Computed values

ordered Mg0.25Cd0.75Te (No. 215) by r2SCAN+rVV10 -> net magnetic moment μ 0.0 Bohr magnetons per atom
chalcopyrite CuBTe2, carriers: holes by PBEsol, with HSE06's band energies -> μp along the axis of maximum hole mobility, from full matrix elements 4000 cm²/Vs, ab-plane hole mobility μh for tetragonal, trigonal or hexagonal symmetry 2600 cm²/Vs, μp ∥ c (uniaxial crystal) 4000 cm²/Vs, hole weighted mobility μw (mobility × DOS mass^(3/2)) 710 cm²/Vs, τm (holes) 590 fs, thermopower magnitude at a hole density of 10¹⁸ cm⁻³ from the same model 290 uV/K